Simulation summary

We ran SCAN on CuAu-I ordered As₂GaIn (remark: doubtful: it includes the strain energy of another functional's geometry) and found that its formation energy per atom is -0.3 eV per atom.